Simulation summary

| Formula | Space group | Case | Functional | Result |
|---|---|---|---|---|
| gaseous PtCl2(cod) | - | name: dichloro(1,5-cyclooctadiene)platinum | ωB97X-D3(BJ) | net Hirshfeld charge on the Pt atom 0.42 e; Hirshfeld net atomic charge on each chlorine -0.32 e; Hirshfeld fragment charge, 1,5-cyclooctadiene 0.20 e |
| MgO | Fm-3m | Cr on Mg's site, charge +2, spin 1, about C2h symmetry, nucleus: Cr with 6 O at 1.92 to 1.99 Å, part of the defect and with the most spin | DD-PBE0 on HSE06 geometries | N↑ − N↓ in the atom's Voronoi cell 1.996 electrons |